Simulation summary

Hf2TiZrO8 (Amm2); GGA-PBEsol (remark: doubtful: the cell and its end members may not have kept one structure); ΔH_mix relative to Hf3ZrO8 (Amm2) and Ti3ZrO8 (Amm2): 25.70 meV per atom